Simulation summary

r2SCAN on r2SCAN+rVV10 geometries gives a Cl atom (in Cl3HHfInO2; bonded to Hf; accepting 2 H bonds from O) of the adsorbed product of the step In-O-H* + HfCl4 → In-O-HfCl3* + HCl (earlier: InMe3 binds at O-H and loses Me as CH4, then H2O replaces the grafted group's Me with OH, releasing CH4 (twice)) on α-cristobalite SiO$_2$(101) with 4.9 Q³ silanols/nm² (at a coverage of 0.61/nm²) (remark: the product may have lower forms) a Bader atomic charge q(Cl) in the electronic ground state of -0.69 e, a Bader charge of Cl with the core hole (hole charge included) of 0.05 e and an increase in the adsorbate's Bader electron population with the core hole (an overestimate of the charge transfer) of 0.13.
r2SCAN on r2SCAN+rVV10 geometries gives a surface Cl atom (bonded to Si, and to Al of the adsorbate; 0.1 Å below the adsorbate-free surface's top heavy atom) beside intact adsorbed AlCl3 on 2×1-reconstructed Si(100) slab with both atoms of every dimer singly Cl-terminated (at a coverage of 0.85/nm²) a Bader atomic charge q(Cl) in the electronic ground state of -0.78 e and a Bader charge of Cl with the core hole (hole charge included) of -0.09 e.
r2SCAN on r2SCAN+rVV10 geometries predicts that a Cl atom (bonded to Si) of intact adsorbed SiH2Cl2 on bare Mo(110) (coverage 0.89 per nm²) (remark: at best metastable, as a reacted form is lower) has a Bader atomic charge q(Cl) in the electronic ground state of -0.75 e, a Bader charge of Cl with the core hole (hole charge included) of -0.06 e and an increase in the adsorbate's Bader electron population with the core hole (an overestimate of the charge transfer) of 0.64.
r2SCAN on r2SCAN+rVV10 geometries gives a Cl atom (bonded to 3 Ta of the surface; Cl-surface Ta 2.52 to 2.63 Å; one of 2 alike) of reacted AlCl3 (split into Al (on Ta) and 3 × Cl (on Ta)) on adsorbate-free Ta(110) (at a coverage of 0.81/nm²) (remark: other products may be lower) a Bader atomic charge q(Cl) in the electronic ground state of -0.72 e, a Bader charge of Cl with the core hole (hole charge included) of -0.16 e and an increase in the adsorbate's Bader electron population with the core hole (an overestimate of the charge transfer) of 0.52.
r2SCAN on r2SCAN+rVV10 geometries gives a Cl atom (bonded to Si of the surface) of reacted SiCl2 (split into ClSi (on Ni and Si) and Cl (on Si)) on pristine (010) facet of Pnma NiSi (smallest lattice constant b) (at a coverage of 0.89/nm²) (remark: the thin slab distorts; the surface is metastable, as it has a lower form; other products may be lower) a Bader atomic charge q(Cl) in the electronic ground state of -0.76 e, a Bader charge of Cl with the core hole (hole charge included) of -0.08 e and an increase in the adsorbate's Bader electron population with the core hole (an overestimate of the charge transfer) of 0.44.
r2SCAN on r2SCAN+rVV10 geometries gives a Cl atom (bonded to Ir of the surface) of reacted Cl2 (split into 2 × Cl (on Ir)) on Ir(111), with a quarter layer of O in fcc hollows (2×2) (coverage 0.98 per nm²) (remark: other products may be lower) a Bader atomic charge q(Cl) in the electronic ground state of -0.38 e, a Bader charge of Cl with the core hole (hole charge included) of 0.07 e and an increase in the adsorbate's Bader electron population with the core hole (an overestimate of the charge transfer) of 0.59.
r2SCAN on r2SCAN+rVV10 geometries gives a Cl atom (bonded to Hf; one of 4 alike) of intact adsorbed HfCl4 on amorphous Al$_2$O$_3$ with 7.2 F atoms/nm² (at a coverage of 0.90/nm²) (remark: one small patch, and a learned potential made the glass; the surface is metastable, as it has a lower form; at best metastable, as a reacted form is lower) a Bader atomic charge q(Cl) in the electronic ground state of -0.61 e, a Bader charge of Cl with the core hole (hole charge included) of 0.09 e, an increase in the adsorbate's Bader electron population with the core hole (an overestimate of the charge transfer) of 0.12 and a highest minus lowest initial-state Cl 2p3/2 core-level shift (CLS) among like atoms of 0.45 eV.
r2SCAN on r2SCAN+rVV10 geometries gives a Cl atom (in Cl4Mo; bonded to Mo, and to Ti of the surface; one of 4 alike) of the adsorbed product of the step MoCl5 → MoCl4* + Cl* on bare TiN(100) (coverage 0.86 per nm²) (remark: the product may have lower forms) a Bader atomic charge q(Cl) in the electronic ground state of -0.63 e, a Bader charge of Cl with the core hole (hole charge included) of -0.05 e, an increase in the adsorbate's Bader electron population with the core hole (an overestimate of the charge transfer) of 0.75 and a highest minus lowest initial-state Cl 2p3/2 core-level shift (CLS) among like atoms of 0.19 eV.
r2SCAN on r2SCAN+rVV10 geometries gives a Cl atom (bonded to Mo, and to Hf of the surface; Cl-Mo 2.77 Å, Cl-surface Hf 2.56 Å) of intact adsorbed MoOCl4 on hydroxylated monoclinic HfO2(-111), with 2.3 terminal OH and 2.3 bridging OH per nm² (coverage 0.76 per nm²) (remark: partly dissociated, with a bond stretched by over 18%; a bond of the surface opens) a Bader atomic charge q(Cl) in the electronic ground state of -0.68 e, a Bader charge of Cl with the core hole (hole charge included) of 0.03 e and an increase in the adsorbate's Bader electron population with the core hole (an overestimate of the charge transfer) of 0.19.
r2SCAN on r2SCAN+rVV10 geometries gives a Cl atom (in Cl3Hf; bonded to Hf; one of 2 alike) of the adsorbed product of the step O-H* + HfCl4 → O-HfCl3* + HCl on hydroxylated m-ZrO$_2$(001) at a bridging OH coverage of 7.5 nm⁻² (at a coverage of 0.93/nm²) (remark: the product may have lower forms) a Bader atomic charge q(Cl) in the electronic ground state of -0.67 e, a Bader charge of Cl with the core hole (hole charge included) of 0.08 e, an increase in the adsorbate's Bader electron population with the core hole (an overestimate of the charge transfer) of 0.20 and a highest minus lowest initial-state Cl 2p3/2 core-level shift (CLS) among like atoms of 0.11 eV.
r2SCAN on r2SCAN+rVV10 geometries gives a Cl atom (in BCl2; bonded to B; one of 2 alike) of reacted BCl3 (split into BCl2 (on Ge) and Cl (on Ge)) on bare Ge(100), with buckled dimers (p(2×2)) (coverage 0.78 per nm²) (remark: other products may be lower; less sure, as electrons probably drifted into a level that the hole pulls down) a Bader charge of Cl with the core hole (hole charge included) of 0.01 e and an increase in the adsorbate's Bader electron population with the core hole (an overestimate of the charge transfer) of 0.43.
r2SCAN on r2SCAN+rVV10 geometries gives a Cl atom (bonded to Ta, and to 2 Ru of the surface; one of 2 alike) of intact adsorbed TaCl5 on adsorbate-free Ru(0001) (at a coverage of 0.99/nm²) a Bader atomic charge q(Cl) in the electronic ground state of -0.53 e, a Bader charge of Cl with the core hole (hole charge included) of -0.05 e and an increase in the adsorbate's Bader electron population with the core hole (an overestimate of the charge transfer) of 0.66.
r2SCAN on r2SCAN+rVV10 geometries predicts that a Cl atom (in Cl2HSi; bonded to Si; one of 2 alike) of reacted SiHCl3 (split into Cl2HSi (on Ni) and Cl (on Al and Ni)) on bare, unpassivated (110) NiAl (at a coverage of 1.08/nm²) (remark: other products may be lower) has a Bader atomic charge q(Cl) in the electronic ground state of -0.78 e, a Bader charge of Cl with the core hole (hole charge included) of -0.09 e, an increase in the adsorbate's Bader electron population with the core hole (an overestimate of the charge transfer) of 0.63 and a highest minus lowest initial-state Cl 2p3/2 core-level shift (CLS) among like atoms of 0.20 eV.
r2SCAN on r2SCAN+rVV10 geometries predicts that a Cl atom (bonded to Mo, and to Al and 2 Ru of the surface) of intact adsorbed MoO2Cl2 on bare, unpassivated (110) RuAl (at a coverage of 1.00/nm²) (remark: partly dissociated, with a bond stretched by over 18%; at best metastable, as a reacted form is lower) has a Bader atomic charge q(Cl) in the electronic ground state of -0.67 e, a Bader charge of Cl with the core hole (hole charge included) of -0.12 e and an increase in the adsorbate's Bader electron population with the core hole (an overestimate of the charge transfer) of 0.60.
r2SCAN on r2SCAN+rVV10 geometries gives a Cl atom (bonded to Al; accepting 2 H bonds from O) of intact adsorbed AlMe2Cl on hydroxylated MgO(111), with 13.1 bridging OH per nm² (coverage 1.09 per nm²) a Bader atomic charge q(Cl) in the electronic ground state of -0.83 e, a Bader charge of Cl with the core hole (hole charge included) of 0.00 e and an increase in the adsorbate's Bader electron population with the core hole (an overestimate of the charge transfer) of 0.10.
r2SCAN on r2SCAN+rVV10 geometries predicts that a Cl atom (bonded to Si of the surface) of reacted GeCl4 (split into Cl3Ge (on Ge) and Cl (on Si)) on Si$_{0.5}$Ge$_{0.5}$(100)-(2×1) with the dangling bond of every dimer atom saturated by one H (at a coverage of 0.82/nm²) (remark: one random arrangement of the alloy; other products may be lower) has a Bader atomic charge q(Cl) in the electronic ground state of -0.76 e, a Bader charge of Cl with the core hole (hole charge included) of -0.04 e and an increase in the adsorbate's Bader electron population with the core hole (an overestimate of the charge transfer) of 0.22.
r2SCAN on r2SCAN+rVV10 geometries gives a Cl atom (bonded to Si, and to Al of the surface; one of 2 alike) of intact adsorbed SiH2Cl2 on bare, unpassivated (10$\bar{1}$0) AlN (at a coverage of 1.08/nm²) (remark: at best metastable, as a reacted form is lower) a Bader atomic charge q(Cl) in the electronic ground state of -0.79 e, a Bader charge of Cl with the core hole (hole charge included) of -0.06 e and an increase in the adsorbate's Bader electron population with the core hole (an overestimate of the charge transfer) of 0.16.
r2SCAN on r2SCAN+rVV10 geometries gives a Cl atom (bonded to 3 Rh of the surface; one of 2 alike) of reacted Cl2 (split into 2 × Cl (on Rh)) on adsorbate-free Rh(111) (at a coverage of 1.01/nm²) (remark: other products may be lower) a Bader atomic charge q(Cl) in the electronic ground state of -0.40 e, a Bader charge of Cl with the core hole (hole charge included) of -0.01 e and an increase in the adsorbate's Bader electron population with the core hole (an overestimate of the charge transfer) of 0.64.
r2SCAN on r2SCAN+rVV10 geometries gives a Cl atom (bonded to Si; one of 2 alike) of gaseous dichlorodimethylsilane (SiMe2Cl2) (single molecule in vacuum) a Bader atomic charge q(Cl) in the electronic ground state of -0.77 e and a Bader charge of Cl with the core hole (hole charge included) of 0.03 e.
r2SCAN on r2SCAN+rVV10 geometries predicts that a Cl atom (bonded to Si, and to Ga of the surface) of intact adsorbed SiHCl3 on clean surface of InGaZnO$_4$ in the amorphous phase (at a coverage of 0.86/nm²) (remark: one small patch, and a learned potential made the glass; partly dissociated, with a bond stretched by over 18%; at best metastable, as a reacted form is lower) has a Bader atomic charge q(Cl) in the electronic ground state of -0.72 e, a Bader charge of Cl with the core hole (hole charge included) of -0.01 e and an increase in the adsorbate's Bader electron population with the core hole (an overestimate of the charge transfer) of 0.20.
r2SCAN meta-GGA predicts that a substitutional Cl dopant in cubic Cu (Fm$\bar{3}$m, no. 225) (supercell with 108 lattice sites) has a Bader charge on Cl of -0.61 e, a minimum Cl-Cu distance of 2.59 angstrom, a coordination number of Cl of 12, a relaxation volume of 8.8 Å^3, a minimum elastic dipole eigenvalue P$_{min}$ of 8.9 eV and an intermediate eigenvalue of the elastic dipole tensor of 9.0 eV.
r2SCAN on r2SCAN+rVV10 geometries gives a Cl atom (in Cl3Ti; bonded to Ti; one of 2 alike) of the adsorbed product of the step O-H* + TiCl4 → O-TiCl3* + HCl on OH-terminated anatase TiO$_2$(001) (4.7 terminal OH nm⁻²) (at a coverage of 0.78/nm²) (remark: the real surface's full reconstruction is left out; the product may have lower forms) a Bader atomic charge q(Cl) in the electronic ground state of -0.57 e, a Bader charge of Cl with the core hole (hole charge included) of 0.09 e, an increase in the adsorbate's Bader electron population with the core hole (an overestimate of the charge transfer) of 0.24 and a highest minus lowest initial-state Cl 2p3/2 core-level shift (CLS) among like atoms of 0.19 eV.
r2SCAN meta-GGA gives Cl trapped at a vacancy in Pd (Fm-3m) (Cl next to 12 Pd) (remark: run without spin, though r2SCAN would give the crystal moments) a Bader charge on Cl of -0.37 e and a chlorine atomic volume V from Bader partitioning of 15.4 Å^3.
r2SCAN on r2SCAN+rVV10 geometries predicts that a Cl atom (in ClMoO2; bonded to Mo) of the adsorbed product of the step MoO2Cl2 → MoO2Cl* + Cl* on adsorbate-free In$_2$O$_3$(111) in the bixbyite structure (at a coverage of 0.56/nm²) (remark: the product may have lower forms) has a Bader atomic charge q(Cl) in the electronic ground state of -0.48 e, a Bader charge of Cl with the core hole (hole charge included) of 0.15 e and an increase in the adsorbate's Bader electron population with the core hole (an overestimate of the charge transfer) of 0.29.